MgO (magnesium oxide) (Fm-3m), missing Mg atom, charge 0, spin 1, about D4h symmetry, nucleus: O with 6 Mg at 2.08 to 2.15 Å, 2.94 Å from the atom with the most spin, mean of 8 alike by DD-PBE0 on HSE06 geometries (remark: HSE06, which gave the structure, may spread the hole too far) -> isotropic hyperfine interaction with the oxygen-17 nucleus -1.28 MHz, oxygen-17 anisotropic hyperfine constant b, defined by A∥ = a + 2b -2.09 MHz, nuclear quadrupole coupling constant of ¹⁷O -0.63 MHz, atomic spin population (Voronoi partitioning) 0.022 electrons